Within r2SCAN, strontium gallium oxide (Sr3Ga2O6) (R3) is found to have a volume of 16 Å³/atom.